| crystal | symmetry | method | formation energy [eV/atom] |
|---|---|---|---|
| Ni2Se3O8 | C2/c, no. 15 | r2SCAN+U | -1.01 |